Calculated properties

When InSbSTe2 (R3m) is calculated with SevenNet-0+D3(BJ) (machine-learned potential), the B0 is 42 GPa.
When ordered Mg0.4Zn0.6Se0.2Te0.8 (Imm2, no. 44) is calculated with PET-MAD-S 1.6 (machine-learned potential), the B0 is 44 GPa.